Calculated properties

According to HSE06 on r2SCAN geometries, an O atom (bonded to 2 In and 2 Ga; 3.26 Å from the defect) at an O vacancy (charge 0; the missing O was bonded to 1 In and 2 Ga; nearest metals Ga at 1.5 Å, In at 1.9 Å, Ga at 2.4 Å, In at 3.2 Å and Ga at 3.6 Å) in amorphous In-Ga oxide (In:Ga = 1:2) (remark: such values missed their lab check; a learned potential made the glass) has a C_Q(¹⁷O) of 3.33 MHz. According to r2SCAN, the complex formed by Zr on the Si site and Ga on the Si site in alpha-quartz silica (No. 154) (net spin 2 μB at charge +1 and 1 μB at charge 0, in a metastable form at charge +1) (remark: the same atoms are lower as another defect; one charge would lose its carrier to a band; depends on the cell's size; such values missed their lab check) has a ħω_eff, charge state q = +1, along the +1/0 configuration coordinate of 20 meV, an E_rel (q = 0, from the q = +1 geometry) of 0.42 eV, a HR factor, q = 0, starting at the q = +1 geometry of 5.5, a ħω_eff, charge state q = 0, along the +1/0 configuration coordinate of 30 meV and a spectral width of the emission at T = 0 K (e⁻ capture, initial q = +1) of 0.50 eV. According to PBE0-D3(BJ)/SMD//B3LYP-D4, the wet-etch step in which H3PO4 in water breaks the Ge-O bond of the GeO2 cluster model Ge(OH)3-OGe(OH)3 (6 further explicit waters, etchant at 1 mol/L, associative path) (remark: this method missed its lab check; no saddle was found, so a constrained structure stands in for it) has a ΔG‡ for Ge-O bond cleavage via TS3 measured from the separated reactants at 25 °C of 28.8 kJ mol⁻¹. According to RPBE//r2SCAN+rVV10, the reaction Sb(CH3)3(g) → Sb(CH3)2* + CH3* (dissociative adsorption; Sb(CH3)2 goes to the As atom and CH3 to the Ga atom) at two top atoms that face each other across a trough (bare Ga and bare As) on clean GaAs(110) (1.35 nm² cell) (remark: not checked against measurements) has a ΔE_ads before reaction (negative if bound) of -0.13 eV and an energy change on going from the separated reactants to the product of 0.32 eV. According to TASK, Zr_Si near the o-Hf0.5Zr0.5O2(100)/a-SiO2 interface (1.5 Å into the amorphous SiO2 from interface 1, at a site bonded to 4 O) (remark: one site in one model; one charge is only metastable; the same calculation in HSE06 missed its lab check) has a trap level Et(-1/-2) referenced to EV of orthorhombic Hf0.5Zr0.5O2 of 5.54 eV. According to r2SCAN, a (210) slab of strontium oxide (No. 225) (16.2 Å slab, relaxed in the 1×1 cell, cut between atomic planes 1.15 Å apart, with Sr and O outermost on both sides, for the outermost Sr atom) (remark: may depend on the slab's thickness) has an outward displacement from the ideal bulk position of -0.07 Å, a lateral displacement relative to the bulk-terminated position of 0.20 Å, a QTAIM atomic charge of 1.53 e and a shortest strontium-oxygen distance of 2.351 Å. At the optB88-vdW//rev-vdW-DF2 level, cyclo[CH2CH2CHCHCH] species on Si-terminated ZrSi2(021) (indexed in the c < a < b cell) (remark: the same calculation in rev-vdW-DF2 missed its lab check) shows a formation energy relative to CH4(g) and H2(g) of 4.07 eV. According to r2SCAN+rVV10//rev-vdW-DF2, the reaction Ti(C6H6)* → Ti(cyclo[CCHCHCHCHCH])* + H* on Si/Ti-terminated C54-TiSi2(131) (axes a < b < c) (remark: this method puts whole depositions too far uphill) has a reaction energy at infinite separation of the adsorbed species of 0.31 eV. At the r2SCAN level, N on O's site next to a vacancy of O in α-SnO (P4/nmm) (charge +1, atom: O with 4 Sn at 2.15 to 2.42 Å, 2.4 Å from the defect) shows a ground-state q_Bader(O) of -1.31 e and a Bader charge difference Δq of O (defective minus pristine crystal) of 0.01 e. According to r2SCAN+rVV10, the band of the Al-O stretch of OH bonded to two Al and Mo (mixed with the bend of OH bonded to two Al and Mo; antisymmetric Mo-O stretch of O bonded to two Al and Mo; one mode per cell) at the reacting site before the step O-H* + (O)2MoF4* → (O)3MoF3* + HF (earlier: MoF6 binds at O-H and loses F as HF, then the grafted group loses F as HF to another O-H) on hydroxylated α-Al2O3(0001), with 15.3 bridging OH per nm² (1.4 nm² cell) (remark: less sure, as it couples to atoms that were held) has a proportion of the band due to the named motion of 24 %. At the r2SCAN on r2SCAN+rVV10 geometries level, a C atom (bonded to 2 C and O) of intact adsorbed hexafluoroacetylacetone (enol) on HfO2(001) (monoclinic, aminated, 3.8 bridging NH2 + 3.8 bridging OH per nm²) (coverage 0.95 per nm²) (remark: the surface is metastable, as it has a lower form; at best metastable, as a reacted form is lower; a bond of the surface opens) shows a Bader atomic charge q(C) in the electronic ground state of 0.46 e, a final-state Bader charge of C, including the core-hole charge of -0.53 e and a Bader electrons gained by the adsorbate upon core-hole creation (overestimates the charge transfer) of 0.20. At the PBEsol on r2SCAN geometries level, Sb on Zr's site in amorphous Zr41Si11N48 (mean over sites) (remark: not checked against measurements; a learned potential made the glass; some hops don't start from their lowest state; other atoms move most in some hops; sites were chosen for an easy hop of the host's atom) shows a vacancy exchange barrier with a neighboring Zr vacancy of 0.73 eV. At the r2SCAN+rVV10 level, single-layer NbOI2 with the NbOI2 structure (at -2% strain along the halogen-bridged axis with the other axis held, relaxed from a polar start) (remark: not checked against measurements) shows an in-plane 2D stress along the metal–oxygen chain direction (positive = tensile) of -0.06 N/m and a σ^2D along the halogen-bridged axis (positive if tensile) of -1.55 N/m. At the binary-encounter-Bethe (BEB) theory on G0W0 levels//ωB97X-D3(BJ) level, gaseous SiMe3(NHMe) (name: trimethyl(methylamino)silane) (remark: not checked against measurements) shows a Maxwellian-averaged ionization rate coefficient at an electron temperature of 2 eV of 4.5e-16 m³/s, a Maxwellian-averaged ionization rate coefficient at an electron temperature of 3 eV of 3.7e-15 m³/s, a Maxwellian-averaged ionization rate coefficient at an electron temperature of 5 eV of 2.5e-14 m³/s and a Maxwellian-averaged ionization rate coefficient at an electron temperature of 10 eV of 1.3e-13 m³/s. At the r2SCAN+rVV10//rev-vdW-DF2 level, the reaction MoCp2Cl2* + H* → MoCpCl2* + CpH* on Mo(110) precovered with 11.4 H per nm² (1.75 nm² cell) (remark: the same calculation in rev-vdW-DF2 missed its lab check on clean surfaces' barriers; an adsorbed state may be short-lived; only an estimate, as no saddle converged) shows an Ea relative to separately adsorbed reactants of 0.97 eV. According to PBEsol on HSE06 geometries, Co on the Ti site in rutile (titanium dioxide) (charge -1, spin 2, about D2h symmetry, nucleus: O with 2 Ti at 1.93 to 1.94 Å and 1 Co at 1.97 Å, 1.97 Å from the atom with the most spin, mean of 2 alike) (remark: the ground state is unsure) has a ¹⁷O Fermi contact term of -14.4 MHz, a ¹⁷O anisotropic HFCC A_aniso (A∥ = A_iso + 2A_aniso) of -1.66 MHz, an oxygen-17 quadrupole coupling constant (QCC) of -2.32 MHz and a Voronoi atomic spin population ρ of 0.139 electrons.